Calculated properties

compound; system; method; remark; result
fcc Cu Σ7(321)[-111] symmetric tilt GB with H solute; at interstitial sites, 1.05 atoms nm⁻² of solute; r2SCAN + Landauer transport; "this method missed its lab check on pure metals' clean boundaries; may not be converged"; "Δγ_GB (specific resistance change from the clean GB) 0.025 fΩ m²; Sharvin-corrected specific resistance 0.182 fΩ m²; electron reflection coefficient R (mean) 17.2 %; Landauer conductance per unit area 0.9473 ×10¹⁵ S/m²"
Mn at the Σ3 (111)[1-10] symmetric tilt grain boundary in bcc Mo; substituting for Mo, 2.91 solute atoms per nm²; r2SCAN + Landauer transport; "this method missed its lab check on pure metals' clean boundaries; what a magnetic solute adds depends strongly on the functional; the functionals differ on the solute's moment; may not be converged"; "Δγ_GB (specific resistance change from the clean GB) 0.041 fΩ m²; Sharvin-corrected specific resistance 0.827 fΩ m²; electron reflection coefficient R (mean) 50.0 %; Landauer conductance per unit area 0.6047 ×10¹⁵ S/m²"
RuAl (CsCl structure) Σ3 (112)[1-10] STGB containing Co substituted for Ru; 1.15 solutes per nm² of boundary; r2SCAN + Landauer transport; "this method missed its lab check on pure metals' clean boundaries; the functionals differ widely on the added resistance; what a magnetic solute adds depends strongly on the functional; the functionals differ on the solute's moment; may not be converged"; "Δγ_GB (specific resistance change from the clean GB) 0.151 fΩ m²; Sharvin-corrected specific resistance 0.807 fΩ m²; electron reflection coefficient R (mean) 52.4 %; Landauer conductance per unit area 0.6493 ×10¹⁵ S/m²"
θ-CuAl2 symmetric tilt grain boundary (101)[010] with substitutional Mn on Al sites; 4.34 solutes per nm² of boundary; PBEsol + Landauer transport; "the same calculation in r2SCAN missed its lab check on pure metals' clean boundaries; a lower structure of the clean boundary exists; what a magnetic solute adds depends strongly on the functional; may not be converged"; "Δγ_GB (specific resistance change from the clean GB) 0.312 fΩ m²; Sharvin-corrected specific resistance 0.949 fΩ m²; electron reflection coefficient R (mean) 49.0 %; Landauer conductance per unit area 0.5162 ×10¹⁵ S/m²"
interstitial C impurity at an asymmetric Σ27 grain boundary in fcc Rh, (1 -4 1)/(-11 -4 5), misorientation 35.4°; 129 sites prescreened with a machine-learned potential, this one at rank 41 from the most stable, 1.09 solute atoms per square nanometre; PBEsol + Landauer transport; the same calculation in r2SCAN missed its lab check on pure metals' clean boundaries; "Δγ_GB (specific resistance change from the clean GB) 0.024 fΩ m²; Sharvin-corrected specific resistance 0.480 fΩ m²; R̄ (incident from (1 -4 1) grain) 53.0 %; R̄ (incident from (-11 -4 5) grain) 52.6 %; Landauer conductance per unit area 1.102 ×10¹⁵ S/m²"
interstitial F at the Σ3 (112)[1-10] symmetric tilt grain boundary in fluorite CoSi2; 0.96 solutes per nm² of boundary; PBEsol + Landauer transport; "the same calculation in r2SCAN missed its lab check on pure metals' clean boundaries; may not be converged"; "Δγ_GB (specific resistance change from the clean GB) 0.090 fΩ m²; Sharvin-corrected specific resistance 1.70 fΩ m²; electron reflection coefficient R (mean) 58.1 %; Landauer conductance per unit area 0.3422 ×10¹⁵ S/m²"
Al in fcc Ir (at the Σ3 (112)[1-10] STGB); occupying Ir lattice sites, 2.76 solutes per nm²; PBEsol + SOC + Landauer transport; "the same calculation in r2SCAN missed its lab check on pure metals' clean boundaries; may not be converged"; "Δγ_GB (specific resistance change from the clean GB) 0.125 fΩ m²; Sharvin-corrected specific resistance 0.727 fΩ m²; electron reflection coefficient R (mean) 58.0 %; Landauer conductance per unit area 0.7983 ×10¹⁵ S/m²"
Ni_Al at the asymmetric Σ75 (3 -4 0)/(2 -11 10) GB (θ = 52.2°) in CsCl-structured NiAl; areal antisite concentration of 1.63 nm⁻², lowest-energy geometry obtained; PBEsol + Landauer transport; "the same calculation in r2SCAN missed its lab check on pure metals' clean boundaries; includes any change in the boundary's own structure; may depend on the cell's size; may not be converged"; Δγ_GB (specific resistance change from the clean GB) 0.023 fΩ m²
Ti guest atoms at the symmetric (11-23)[1-100] tilt boundary of hcp Ru; occupying Ru lattice sites, 3.63 solutes per nm²; r2SCAN + Landauer transport; "this method missed its lab check on pure metals' clean boundaries; may not be converged"; "Δγ_GB (specific resistance change from the clean GB) 0.002 fΩ m²; Sharvin-corrected specific resistance 0.652 fΩ m²; electron reflection coefficient R (mean) 53.1 %; Landauer conductance per unit area 0.8152 ×10¹⁵ S/m²"
P substituting for Sc at the Σ5 (210)[001] symmetric tilt grain boundary in L12 Al3Sc; 0.89 solute atoms per nm²; LAK + Landauer transport; "the same calculation in r2SCAN missed its lab check on pure metals' clean boundaries; may not be converged"; "Δγ_GB (specific resistance change from the clean GB) 0.42 fΩ m²; Sharvin-corrected specific resistance 1.98 fΩ m²; electron reflection coefficient R (mean) 53.3 %; Landauer conductance per unit area 0.2685 ×10¹⁵ S/m²"
Mg on the Si site at the (110) twin boundary in MnP-type NiSi; 2.94 solutes per nm² of boundary; LAK + Landauer transport; "the same calculation in r2SCAN missed its lab check on pure metals' clean boundaries; may not be converged"; "Δγ_GB (specific resistance change from the clean GB) 0.51 fΩ m²; Sharvin-corrected specific resistance 1.69 fΩ m²; electron reflection coefficient R (mean) 50.4 %; Landauer conductance per unit area 0.2973 ×10¹⁵ S/m²"
C54 TiSi2 (011) twin boundary with interstitial oxygen; 0.88 at./nm² of solute, a < b < c; PBEsol + Landauer transport; the same calculation in r2SCAN missed its lab check on pure metals' clean boundaries; "Δγ_GB (specific resistance change from the clean GB) 0.226 fΩ m²; Sharvin-corrected specific resistance 1.00 fΩ m²; electron reflection coefficient R (mean) 38.0 %; Landauer conductance per unit area 0.3790 ×10¹⁵ S/m²"